PBE gives zirconium vanadium oxide (ZrV₃O₈) (C2/m) (uniaxially strained by -1% along [010]) a V/N of 10.7 Å3/atom.